Computed values

hydrogen-passivated Si(111) surface with one H per outermost Si atom, Cl atom (in ClF, which has no bond to the surface; bonded to F) of reacted ClF3 (split into ClF (with no bond to the surface) and 2 × F (on Si)), areal coverage of 0.87 per square nanometer
functional: HSE06 ΔSCF on r²SCAN+rVV10 geometries
remark: not checked against measurements; other products may be lower; less sure, as electrons probably drifted into a level that the hole pulls down; a charge-transfer final state, so the main line may lie higher
Cl 2p3/2 binding energy shift relative to Cl bonded to 3 F in gas-phase ClF3: -8.31 eV